## SnSiO<sub>4</sub> (space group P2<sub>1</sub>, No. 4), (001)-plane biaxial strain: +2%
DFT-PBEsol results
mean atomic volume: 18.5 A^3/atom

## TiSi (space group Cmmm)
DFT-r2SCAN results
average DOS within approximately ±0.2 eV of the Fermi level: 0.544 states/eV per atom

## GaAlO<sub>3</sub> (space group R-3, No. 148), (10-10)-plane biaxial strain: -2.4%
DFT-PBE results
E<sub>strained</sub> − E<sub>unstrained</sub>: 14.17 meV atom⁻¹
mean in-plane stress σ<sub>∥</sub> (positive = tensile): -10.17 GPa

## silicon (Si)
DFT-HSE06 results
calculated band gap E<sub>g</sub>: 1.29 eV
experiment: band gap = 1.11 eV (300 K)